Simulation summary

With r2SCAN with spin–orbit coupling, we obtain for CsHPO3F (P-1) a hole-band spin splitting of 0.00 meV, a spin-splitting parameter α of the valence band of 0.00 eV Å, a spin splitting ΔCB of 0.00 meV and a spin-splitting parameter α of the conduction band of 0.00 eV Å.
Calculations on δ-Pd2Al3 with r²SCAN yield an ωp of 5.88 eV, a root-mean-square Fermi velocity of 9.81 ×10⁵ m/s, a ρλ of 14.7 ×10⁻¹⁶ Ω m², a smallest intraband plasma frequency of 4.99 eV, a ħω_p (max) of 6.28 eV and a product of bulk resistivity and mean free path (ρ0λ) along the optimal axis of 13.0 ×10⁻¹⁶ Ω m².
With r²SCAN, we obtain for CrMn5Co6 (Immm) a closest Cr–Co contact distance of 2.44 Å and a closest Mn–Co contact distance of 2.47 Å.
With r²SCAN, we obtain for neodymium aluminum germanide (NdAl2Ge2) (P-3m1, trigonal) a small-sphere absorption in water over the 400–700 nm range of 11 μm²/μm³ and a small-sphere absorption in water over the 700–1350 nm range of 7.5 μm²/μm³.
With r²SCAN, we obtain for Y8Ge5Sb (I-4) a closest Y–Ge contact distance of 2.87 Å and a closest Y–Sb contact distance of 3.04 Å.
Calculations on Rb2 S1 Si1 Te2 (P-1, triclinic) with HSE06 yield a calculated min. direct gap of 2.73 eV, a calculated band gap including spin-orbit coupling of 2.61 eV and a calculated smallest direct gap including spin–orbit coupling (SOC) of 2.61 eV.
Calculations on C8H9N3O (P-1, triclinic) with r2SCAN+rVV10 yield an effective mass of holes at an angle of 5° to [10−1] of 5.7 m_0 and an effective mass of holes at an angle of 19° to [111] of 38 m_0.
With r²SCAN, we obtain for Sr2Ir3AuSn4 (P-4m2) a Re(ε) at 633 nm of -4.3 and an imaginary part of the dielectric constant at a wavelength of 633 nm of 12.
Calculations on plutonium phosphide (PuP5) (P21/m, monoclinic) with HSE06 yield a calculated band-gap energy of 0.52 eV.
With r²SCAN, we obtain for the Pd-Au-Zn compound Pd2Au2Zn5 (P-1, triclinic) an ωp of 6.53 eV, a root-mean-square Fermi velocity of 9.49 ×10⁵ m/s, a ρλ of 11.8 ×10⁻¹⁶ Ω m², a smallest intraband plasma frequency of 6.31 eV, a ħω_p (max) of 6.78 eV and a product of bulk resistivity and mean free path (ρ0λ) along the optimal axis of 11.3 ×10⁻¹⁶ Ω m².
Calculations on lanthanum yttrium sulfide (LaYS3) (Pnma, orthorhombic) with r²SCAN yield an E_f of -2.47 eV/atom.
Calculations on Ag1 Ge2 O6 Sr1 (C2/c, monoclinic) with r²SCAN yield an effective electron mass at 9° to the a* axis of 7.8 m_0, a me* at 9° from c of 12 m_0 and an electron mass parallel to the b-axis of 17 m_0.
With r²SCAN, we obtain for WCoPt (Imm2) a mean Bader atomic volume of tungsten of 13.5 Å^3, a mean Bader atomic volume of cobalt of 10.9 Å^3 and a mean Bader atomic volume of platinum of 17.0 Å^3.
Calculations on the Sc-Au-Sn compound Sc2AuSn (I4/mmm, tetragonal) with r²SCAN yield an ωp of 4.39 eV, a root-mean-square Fermi velocity of 4.89 ×10⁵ m/s, a ρλ of 14.4 ×10⁻¹⁶ Ω m², a smallest intraband plasma frequency of 3.68 eV, a ħω_p (max) of 4.71 eV and a product of bulk resistivity and mean free path (ρ0λ) along the optimal axis of 12.8 ×10⁻¹⁶ Ω m².
Calculations on double perovskite Sr2YRuO6 with r²SCAN yield a B0 of 150 GPa.
Calculations on lutetium nickel phosphide (LuNi4P2) (P42/mnm, tetragonal) with r²SCAN yield an Im ε_inter at ħω = 3 eV of 9.7 and an Im ε_inter at ħω = 5 eV of 7.4.
Calculations on protactinium ruthenium phosphide (PaRuP) (P-6m2, hexagonal) with r²SCAN yield a Pa 6d projected DOS at the Fermi level (states/eV per Pa atom) of 0.32, a Pa 5f projected DOS at the Fermi level (states/eV per Pa atom) of 0.57, a Ru 4d projected DOS at the Fermi level (states/eV per Ru atom) of 0.29 and a P 3p projected DOS at the Fermi level (states/eV per P atom) of 0.18.
With r²SCAN, we obtain for the Y-Sc compound Y5Sc4 (Fmmm, orthorhombic) a volume of 29.8 Å³ per atom.
With HSE06, we obtain for strontium gallium uranium oxide (SrGaUO5) (C2/c, monoclinic) a calculated min. direct gap of 3.93 eV.
With r2SCAN+rVV10, we obtain for the Ac-Rh compound Ac2Rh (R-3m, rhombohedral) an Im ε_inter at ħω = 3 eV of 13 and an Im ε_inter at ħω = 5 eV of 3.8.
Calculations on As2 O6 Yb1 (P-31m, trigonal) with r²SCAN yield an electronic DOS at the Fermi energy of 0.33 per eV per atom.
Calculations on thallium cadmium iron fluoride (Tl2CdFeF6) (Immm, orthorhombic) with r2SCAN+U shifted to the HSE06 gap yield a calculated absorption onset relative to the band gap of 2.28 eV, a direct absorption edge (α = 10 μm⁻¹) of 5.11 eV, an optical absorption coefficient for vertical transitions at a wavelength of 589 nm of 0.00 per μm and a photovoltaic efficiency limit of a 0.5 μm film from direct optical transitions of 0.4 %.
With r²SCAN, we obtain for TiNiSi-type HoPdAl a width of the hyperbolic frequency range of 0.00 eV and an average interband contribution to Im(ε) in the 800–2500 nm range of 36.
With r2SCAN+U shifted to the HSE06 gap, we obtain for yttrium magnesium iron oxide (YMgFe2O6) (P1, triclinic) a refractive index extrapolated to infinite wavelength of 2.60, an ε_inf of 6.74, an index of refraction at 589 nm of 2.49, a Δn (long-wavelength limit) of 0.587, a birefringence value (Δn) at λ = 589 nm of 0.160 and a direct absorption edge (α = 1 μm⁻¹) of 1.63 eV.
With r²SCAN, we obtain for ZrTa2N4 (Cmcm) an unscreened free-carrier plasma energy ħω_p of 3.45 eV, a minimum unscreened ħω_p over polarizations of 2.55 eV, a lowest plasmon excitation energy of 15.90 eV, a solar absorptance of an opaque sample of 57 %, a visible transmittance T_vis at a film thickness of 10 nm of 56 % and a width of the hyperbolic frequency range of 0.00 eV.
With r2SCAN+U, we obtain for Ni2 O6 Sb1 Sc1 (R3, rhombohedral) a number of electrons in occupied 3d states per Ni atom of 8.2, a normalized first moment of the occupied Ni 3d projected density of states about the VBM of -2.48 eV, a number of electrons in occupied 3d states per Sc atom of 1.2, a normalized first moment of the occupied Sc 3d projected density of states about the VBM of -3.32 eV, a number of electrons in occupied 5s states per Sb atom of 0.7 and a normalized first moment of the occupied Sb 5s projected density of states about the VBM of -8.26 eV.
With r2SCAN+rVV10, we obtain for Br5 Cl2 Cs3 Sr2 (I4/mmm, tetragonal) an electron mass m* in the basal (ab) plane of 0.41 m_0 and an effective mass of electrons along the crystallographic c axis of 0.45 m_0.
Calculations on yttrium manganese protactinium oxide (YMn2PaO8) (C2, monoclinic) with r2SCAN+U yield a mean atoms-in-molecules (AIM) charge on Y of 2.27 e, a mean atoms-in-molecules (AIM) charge on Mn of 2.01 e, a mean atoms-in-molecules (AIM) charge on Pa of 3.00 e and a mean atoms-in-molecules (AIM) charge on O of -1.16 e.
With r2SCAN+rVV10, we obtain for C13H9ClO2 (P-1, triclinic) a B0 of 12 GPa.
With r²SCAN, we obtain for sodium boride (NaB15) (I212121, orthorhombic) a shear modulus of 201 GPa, an elastic modulus of 452 GPa, a ν of 0.13, a theoretical density of 2.53 g cm⁻³, a bulk modulus −V(∂P/∂V) of 201 GPa and a universal anisotropic index of 0.16. Measurements on NaB15 (Imma) find a density of 2.428 g/cm³ (calculated from the unit cell).
Calculations on Fe14ZnSi (P4/mmm) with r²SCAN yield a zinc electric field gradient (Vzz) of 0.46 ×10²¹ V/m², an electric field gradient asymmetry η at the zinc nucleus of 0.00, an absolute value of eQV_zz/h at the zinc nucleus of 1.36 MHz, a position of the highest-frequency peak in the zinc NQR spectrum of 0.409 MHz, a silicon electric field gradient (Vzz) of 0.35 ×10²¹ V/m² and an electric field gradient asymmetry η at the silicon nucleus of 0.00.
With r²SCAN, we obtain for Mg8SnBi2 (C2/m) a C46 of -1.5 GPa.